Computed values

According to SevenNet-l3i5 (machine-learned potential), Al4NiTi [Amm2, no. 38] (remark: without LO-TO splitting) has a highest-frequency Γ mode without LO–TO splitting of 370 cm⁻¹.